crystal, case, functional, remark, quadrupole coupling C_Q of ¹⁷O [MHz]
amorphous-phase InGaZnO4, "O atom (bonded to 1 In, 1 Ga and 1 Zn; 3.59 Å from the defect) at an O vacancy holding two H (charge +2; as one H on metal and a hydroxyl; the missing O was bonded to 3 In and 1 Ga; nearest metals In at 2.1 Å, In at 2.2 Å, Ga at 2.3 Å, In at 2.4 Å and Ga at 3.4 Å)", HSE06 on r2SCAN geometries, such values missed their lab check; a learned potential made the glass, 5.02